Calculated properties

formula & system & functional & remark & trap level Et(+1/0) measured from EV of the WSe₂ monolayer [eV] \\
\hline
hydrogen interstitial (H_i) in the vicinity of the monolayer WSe₂/a-HfO₂ interface & 5.3 Å into the amorphous HfO2 from interface 1, bonded to 1 O at charge +1, bonded to 3 Hf at charge -1 & HISS & one site in one model; one charge is only metastable; its depth differs with its charge; the same calculation in HSE06 missed its lab check & 3.42 \\